Computed values

crystal, space group, system, theory, remark, refractive index at 1550 nm, birefringence Δn at 1550 nm
Ga3K, "I-4m2, No. 119", "gap: HSE06, wavelength: 1550, thickness: 500", "an independent-particle absorption spectrum (r2SCAN, shifted to HSE06's gap)", on HSE06's gap, 5.89, 1.126